Computed values

Fm-3m Th(100) on P63/m Nb3Te4(10-10) / r²SCAN+rVV10 / W_sep: 2.08 J m-2 / shortest interatomic distance across the interface: 3.21 Å / contact potential difference: -0.37 eV
ZnAl2O4(001)–Pt(111) interface / r²SCAN+rVV10 (remark: this method failed a lab check: a work of adhesion's change between two substrates) / W_sep: 1.14 J m-2 / work of adhesion (capped at twice the metal surface energy): 1.14 J m-2 / Young contact angle θ_Y: 117 degrees
Co(0001) on O-ended PtCoO2(0001) (delafossite structure) / r²SCAN+rVV10 / W_sep: 3.29 J m-2 / work of adhesion (capped at twice the metal surface energy): 3.29 J m-2 / Young contact angle θ_Y: 73 degrees / metal–substrate distance: 1.85 Å
P63/mmc K3As(0001) on Cm B4C(010) / r²SCAN+rVV10 / W_sep: 0.91 J m-2 / shortest interatomic distance across the interface: 2.10 Å / interface dipole: -3.32 eV
I-42d MgGeAs2(100) on I-42d MgGeP2(100), fit 3 / r²SCAN+rVV10 / W_sep: 2.02 J m-2 / shortest interatomic distance across the interface: 2.33 Å / interface dipole: -0.01 eV
ζ-Fe2N-type W2C(010) on a cubic ScAl3(110) substrate / r²SCAN+rVV10 / W_sep: 3.84 J m-2 / shortest interatomic distance across the interface: 1.93 Å / contact potential difference: 1.10 eV
orthorhombic VB(001) on a hexagonal Ti2AlC(0001) substrate / r²SCAN+rVV10 / W_sep: 4.72 J m-2 / shortest interatomic distance across the interface: 2.25 Å / contact potential difference: -0.76 eV
rhombohedral MoS2(0001) on a foordite SnNb2O6(100) substrate / r²SCAN+rVV10 / W_sep: 0.22 J m-2 / shortest interatomic distance across the interface: 3.42 Å / interface dipole: 0.19 eV
ThO2(111)–Co(0001) interface / r²SCAN+rVV10 (remark: this method failed a lab check: a work of adhesion's change between two substrates) / W_sep: 1.25 J m-2 / work of adhesion (capped at twice the metal surface energy): 1.25 J m-2 / Young contact angle θ_Y: 121 degrees
Fm-3m Yb(100) on I4/mmm Pt2Si(100) / r²SCAN+rVV10 / W_sep: 3.35 J m-2 / shortest interatomic distance across the interface: 2.73 Å / contact potential difference: -2.60 eV
orthorhombic Ni2Si(001) on an orthorhombic Ca2Si(001) substrate / r²SCAN+rVV10 (remark: this method failed a lab check: work of separation) / W_sep: 2.58 J m-2
V-terminated V3Si(001)–Ti(0001) interface / r²SCAN+rVV10 / W_sep: 4.38 J m-2 / work of adhesion (capped at twice the metal surface energy): 4.38 J m-2 / Young contact angle θ_Y: 35 degrees / metal–substrate distance: 1.46 Å
monoclinic AlGa3N4(010) [wurtzite (11-20)] on an orthorhombic Y3TaO7(010) substrate / r²SCAN+rVV10 / W_sep: 1.41 J m-2 / shortest interatomic distance across the interface: 1.74 Å / interface dipole: -0.03 eV
Fm-3m SrF2(110) on C2/m Ga2O3(100) / r²SCAN+rVV10 / W_sep: 0.73 J m-2 / shortest interatomic distance across the interface: 1.95 Å / interface dipole: -1.56 eV
tetragonal AgGaS2(110) on a cubic GaP(110) substrate / r²SCAN+rVV10 / W_sep: 0.83 J m-2 / shortest interatomic distance across the interface: 2.14 Å / interface dipole: 0.37 eV
tetragonal CuGaS2(110) on a tetragonal InGaAs2(100) [zincblende (110)] substrate / r²SCAN+rVV10 / W_sep: 0.48 J m-2 / shortest interatomic distance across the interface: 2.33 Å / interface dipole: 0.37 eV